Compound; Functional; Remark; Thermochemical threshold at 0 K [eV]
gas-phase electron–SiFCl₃ collision process yielding the SiFCl₂⁺ fragment ion, a neutral Cl atom and 2 free electrons; ωB97M-V//ωB97X-D3(BJ); not checked against measurements; 12.91
gas-phase dissociative ionization e⁻ + Si(NMe2)3(OEt) → Si(NMe2)2(OEt)⁺ + NMe2 + 2 e⁻; r2SCAN-D4//ωB97X-D3(BJ); not checked against measurements; 9.23
gas-phase electron–AsH(NH₂) collision process yielding the As(NH₂)⁺ fragment ion, a neutral H atom and 2 free electrons; ωB97M-V//ωB97X-D3(BJ); not checked against measurements; 10.34
gas-phase dissociative ionization e⁻ + AlMe3(CO) → AlMe2(CO)⁺ + CH3 + 2 e⁻; CCSD(T)//ωB97X-D3(BJ); not checked against measurements; 9.28